Calculations on MoAs (space group I41md) with PET-MAD-S 1.6 (machine-learned potential) (remark: without LO-TO splitting) yield a highest Γ-point phonon frequency of 269 cm^-1.